Within r2SCAN with HSE06 band edges, a P vacancy in CoP3 skutterudite (in the growth limit that most favours this defect) (remark: further charges may be stable) is found to have an E_form at the VBM (q = -2) of 2.75 eV and an E_form at the VBM (q = -3) of 3.35 eV.
Within r2SCAN with HSE06 band edges, a H interstitial defect in delafossite LaCuO2 (R-3m, rhombohedral) (in the growth limit that most favours this defect) (remark: further charges may be stable) is found to have an E_form at the VBM (q = +1) of -0.15 eV, an E_form at the VBM (q = 0) of 1.84 eV and an E_form at the VBM (q = -1) of 4.20 eV.